[AM05] BaCa₄Cd (P4/mmm, tetragonal), (001) in-plane biaxial strain of -3%: density of states within about 0.2 eV of the Fermi level = 1.237 states/eV per atom, mean in-plane stress, positive in tension = -0.459 GPa